Calculated properties

Y2Fe2Al2C (space group C2/m) / r2SCAN / log moment slope with log volume: 1.10 / hydrostatic bulk modulus: 90.6 GPa
rhombohedral Fe₉ScY₂ (space group R-3m) / r2SCAN / log moment slope with log volume: 0.77 / hydrostatic bulk modulus: 110 GPa
tetragonal Al₅Fe₂Ti (space group I4/mmm) / r2SCAN / log moment slope with log volume: 0.94 / hydrostatic bulk modulus: 124 GPa
tetragonal Fe₅VNb₂B₂ (space group P4/mbm) / r2SCAN / log moment slope with log volume: 7.23 / hydrostatic bulk modulus: 174 GPa
trigonal Ga₂MnTi₃C₂ (space group P3m1) / r2SCAN / log moment slope with log volume: 3.27 / hydrostatic bulk modulus: 125 GPa
Co5Zn (space group C2/m) / r2SCAN / log moment slope with log volume: 0.47 / hydrostatic bulk modulus: 189 GPa
cubic AuTi₃O (space group Pm-3m) / r2SCAN / log moment slope with log volume: 2.44 / hydrostatic bulk modulus: 175 GPa
monoclinic Mn₂Y₂Si₂C (space group C2/m) / r2SCAN / log moment slope with log volume: 1.67 / hydrostatic bulk modulus: 99.5 GPa